When gaseous Ir(CO)2(NO) (name: dicarbonyl(nitrosyl)iridium) is calculated with binary-encounter-Bethe (BEB) theory on G0W0 levels//ωB97X-D3(BJ) (remark: not checked against measurements), the total EI cross section (70 eV) is 15.6 Å², the total EI cross section (100 eV) is 15.6 Å², the total EI cross section (200 eV) is 13.1 Å², the total EI cross section (500 eV) is 8.05 Å² and the total EI cross section (1000 eV) is 4.97 Å². When gaseous PCl2(SH) (name: dichloro(sulfanyl)phosphine) is calculated with binary-encounter-Bethe (BEB) theory on G0W0 levels//ωB97X-D3(BJ) (remark: not checked against measurements), the total EI cross section (70 eV) is 14.4 Å², the total EI cross section (100 eV) is 13.6 Å², the total EI cross section (200 eV) is 10.3 Å², the total EI cross section (500 eV) is 5.76 Å² and the total EI cross section (1000 eV) is 3.43 Å². When gaseous MoMe6 (name: hexamethylmolybdenum) is calculated with binary-encounter-Bethe (BEB) theory on G0W0 levels//ωB97X-D3(BJ) (remark: not checked against measurements), the total EI cross section (70 eV) is 27.4 Å², the total EI cross section (100 eV) is 26.3 Å², the total EI cross section (200 eV) is 20.4 Å², the total EI cross section (500 eV) is 11.7 Å² and the total EI cross section (1000 eV) is 7.06 Å². We ran binary-encounter-Bethe (BEB) theory on G0W0 levels//ωB97X-D3(BJ) on gaseous MgCl(OtBu) (name: (tert-butoxo)chloromagnesium) (remark: not checked against measurements) and found that its total EI cross section (70 eV) is 19.6 Å², its total EI cross section (100 eV) is 18.9 Å², its total EI cross section (200 eV) is 14.8 Å², its total EI cross section (500 eV) is 8.61 Å² and its total EI cross section (1000 eV) is 5.20 Å². When gaseous POBr2 (name: dibromooxophosphorus) is calculated with binary-encounter-Bethe (BEB) theory on G0W0 levels//ωB97X-D3(BJ) (remark: not checked against measurements), the total EI cross section (70 eV) is 12.5 Å², the total EI cross section (100 eV) is 12.0 Å², the total EI cross section (200 eV) is 9.28 Å², the total EI cross section (500 eV) is 5.33 Å² and the total EI cross section (1000 eV) is 3.20 Å². We ran binary-encounter-Bethe (BEB) theory on G0W0 levels//ωB97X-D3(BJ) on gaseous SeMe(SiH3) (name: methyl(silyl)selenium) (remark: not checked against measurements) and found that its total EI cross section (70 eV) is 12.4 Å², its total EI cross section (100 eV) is 11.5 Å², its total EI cross section (200 eV) is 8.55 Å², its total EI cross section (500 eV) is 4.75 Å² and its total EI cross section (1000 eV) is 2.82 Å². When gaseous WH2 (name: tungsten dihydride) is calculated with binary-encounter-Bethe (BEB) theory on G0W0 levels//ωB97X-D3(BJ) (remark: not checked against measurements), the total EI cross section (70 eV) is 7.94 Å², the total EI cross section (100 eV) is 7.39 Å², the total EI cross section (200 eV) is 5.58 Å², the total EI cross section (500 eV) is 3.17 Å² and the total EI cross section (1000 eV) is 1.90 Å². When gaseous RuMe(CO)2 (name: dicarbonyl(methyl)ruthenium) is calculated with binary-encounter-Bethe (BEB) theory on G0W0 levels//ωB97X-D3(BJ) (remark: not checked against measurements), the total EI cross section (70 eV) is 15.9 Å², the total EI cross section (100 eV) is 15.7 Å², the total EI cross section (200 eV) is 12.9 Å², the total EI cross section (500 eV) is 7.83 Å² and the total EI cross section (1000 eV) is 4.80 Å². When gaseous NbH3 (name: niobium trihydride) is calculated with binary-encounter-Bethe (BEB) theory on G0W0 levels//ωB97X-D3(BJ) (remark: not checked against measurements; a structure keeps a stray imaginary mode), the total EI cross section (70 eV) is 7.76 Å², the total EI cross section (100 eV) is 7.25 Å², the total EI cross section (200 eV) is 5.48 Å², the total EI cross section (500 eV) is 3.12 Å² and the total EI cross section (1000 eV) is 1.86 Å². We ran binary-encounter-Bethe (BEB) theory on G0W0 levels//ωB97X-D3(BJ) on gaseous InCl(OiPr) (name: chloro(isopropoxo)indium) (remark: not checked against measurements) and found that its total EI cross section (70 eV) is 18.3 Å², its total EI cross section (100 eV) is 17.9 Å², its total EI cross section (200 eV) is 14.4 Å², its total EI cross section (500 eV) is 8.66 Å² and its total EI cross section (1000 eV) is 5.31 Å². We ran binary-encounter-Bethe (BEB) theory on G0W0 levels//ωB97X-D3(BJ) on gaseous SiMe2I2 (name: diiododimethylsilane) (remark: not checked against measurements) and found that its total EI cross section (70 eV) is 20.5 Å², its total EI cross section (100 eV) is 19.0 Å², its total EI cross section (200 eV) is 14.0 Å², its total EI cross section (500 eV) is 7.76 Å² and its total EI cross section (1000 eV) is 4.60 Å². We ran binary-encounter-Bethe (BEB) theory on Hartree-Fock orbitals with an ωB97M-V threshold on gaseous La(NH2)(OEt)2 (name: amidodiethoxolanthanum) (remark: not checked against measurements) and found that its total EI cross section (70 eV) is 21.9 Å², its total EI cross section (100 eV) is 21.6 Å², its total EI cross section (200 eV) is 17.5 Å², its total EI cross section (500 eV) is 10.4 Å² and its total EI cross section (1000 eV) is 6.32 Å². We ran binary-encounter-Bethe (BEB) theory on Hartree-Fock orbitals with an ωB97M-V threshold on gaseous WCl5(py) (name: pentachloro(pyridine)tungsten) (remark: not checked against measurements; its ionization threshold is unsure) and found that its total EI cross section (70 eV) is 30.2 Å², its total EI cross section (100 eV) is 29.4 Å², its total EI cross section (200 eV) is 23.3 Å², its total EI cross section (500 eV) is 13.6 Å² and its total EI cross section (1000 eV) is 8.25 Å². We ran binary-encounter-Bethe (BEB) theory on G0W0 levels//ωB97X-D3(BJ) on gaseous S(NHMe)(NEtMe) (name: (ethylmethylamido)(methylamido)sulfur) (remark: not checked against measurements) and found that its total EI cross section (70 eV) is 21.0 Å², its total EI cross section (100 eV) is 20.3 Å², its total EI cross section (200 eV) is 15.9 Å², its total EI cross section (500 eV) is 9.27 Å² and its total EI cross section (1000 eV) is 5.59 Å². When gaseous WF3(NH2) (name: amidotrifluorotungsten) is calculated with binary-encounter-Bethe (BEB) theory on G0W0 levels//ωB97X-D3(BJ) (remark: not checked against measurements), the total EI cross section (70 eV) is 10.6 Å², the total EI cross section (100 eV) is 10.9 Å², the total EI cross section (200 eV) is 9.49 Å², the total EI cross section (500 eV) is 6.03 Å² and the total EI cross section (1000 eV) is 3.78 Å². When gaseous AsHI (name: hydridoiodoarsenic) is calculated with binary-encounter-Bethe (BEB) theory on G0W0 levels//ωB97X-D3(BJ) (remark: not checked against measurements), the total EI cross section (70 eV) is 10.2 Å², the total EI cross section (100 eV) is 9.20 Å², the total EI cross section (200 eV) is 6.57 Å², the total EI cross section (500 eV) is 3.55 Å² and the total EI cross section (1000 eV) is 2.08 Å².